1. Zn$_{2}$As$_{2}$O$_{7}$ (C2/m, monoclinic), at the lattice parameters of Zn$_{2}$V$_{2}$O$_{7}$: DFT (PBEsol) computed minimum direct band gap 1.896 eV